Simulation summary

Q: What does HSE give for a pair made of Pt at a substitutional site and interstitial Na in diamond cubic silicon (charge 0, spin 1/2, about C1 symmetry, nucleus: Si with 3 Si at 2.28 to 2.50 Å, 1 Pt at 2.37 Å and 1 Na at 2.56 Å, 2.37 Å from the atom with the most spin) (remark: the ground state is unsure; the isotropic part lacks core polarization)?
A: The ²⁹Si A-tensor principal component of least magnitude is -20.7 MHz, the ²⁹Si principal hyperfine coupling constant (intermediate in magnitude) is -22.4 MHz and the largest-magnitude principal value of the ²⁹Si hyperfine tensor is -36.0 MHz.

Q: What does HSE give for Cl on C's site next to interstitial N in 4H-SiC in P63mc (4H polytype, charge -1, spin 1/2, on the hexagonal site of C, about Cs symmetry, nucleus: Si with 4 C at 1.84 to 1.90 Å and 1 Si at 2.51 Å, 2.51 Å from the atom with the most spin, mean of 2 alike) (remark: rough, as it's sensitive to the k-mesh; the isotropic part lacks core polarization)?
A: The ²⁹Si A-tensor principal component of least magnitude is -26.8 MHz, the ²⁹Si principal hyperfine coupling constant (intermediate in magnitude) is -27.0 MHz and the largest-magnitude principal value of the ²⁹Si hyperfine tensor is -30.6 MHz.